At the LAK on r2SCAN geometries level, an H atom (of a hydroxyl; nearest O at 0.995 and 1.65 Å; its O has Zn at 2.04 Å (which has 4 O), Zn at 2.12 Å (5 O), Zn at 2.34 Å (4 O)) at interstitial H (charge -1; as a hydroxyl; nearest metals Zn at 2.3 Å, Zn at 2.4 Å, Zn at 2.5 Å, Ga at 2.5 Å and Zn at 2.7 Å) in amorphous Ga-Zn oxide (Ga:Zn = 1:5) (remark: such values missed their lab check, which had only other elements; a learned potential made the glass; metals trap two of the electrons, and in HSE06 such forms are almost never as stable as charge +1; includes a lasting rearrangement of the glass) shows an electric quadrupole coupling constant C_Q of the ²H nucleus of 0.199 MHz and a quadrupole asymmetry parameter η of 0.05.

At the r2SCAN level, a boron atom occupying a magnesium lattice site neighboring a lithium atom occupying a magnesium lattice site in magnesium oxide (most stable geometry for each charge state) (remark: not checked against measurements) shows a V_rel (q = 0) of 0.4 Å^3, a minimum dE_f/dε over defect orientations for biaxial tensile strain in the (001) plane, charge state 0 of -17 meV/%, a maximum dE_f/dε over defect orientations for biaxial tensile strain in the (001) plane, charge state 0 of 18 meV/%, a dE_f/dε for uniaxial stress ∥ [110] (ε > 0 in tension, q = 0, min. over orientations) of -32 meV/% and a strain derivative of the defect formation energy for uniaxial stress along [110] (tensile strain positive), charge state 0, maximum over defect orientations of 39 meV/%.

According to r2SCAN+rVV10, a C atom (in C9H21O3Ti; bonded to 3 H and C; one of 6 alike) of the adsorbed product of the step O-H* + Ti(OiPr)4 → O-Ti(OiPr)3* + iPrOH on OH-terminated bixbyite In2O3(111) with a bridging OH density of 3.4 nm⁻² (at a coverage of 0.56/nm²) (remark: the product may have lower forms) has a bond distance R(C–H) of 1.09 Å, a r(C-C) of 1.52 Å and a height above the topmost non-hydrogen atom of the adsorbate-free surface of 2.5 Å.

According to PBEsol, interstitial zirconium (Zr_{i}) diffusion in sinoite (disilicon dinitride oxide) (path: the lowest for long-range travel along one line, charge +2) (remark: not checked against measurements) has a diffusion energy barrier of 1.26 eV and a migration volume (positive if pressure raises the barrier) of 4.1 Å^3.